Crystal, Space group, Theory, Median energy of the optical transitions [eV], Hole mass (harmonic mean over directions) [m_e]
SnPtS2Se2, "C2/m, #12", rev-vdW-DF2, 2.469, 0.343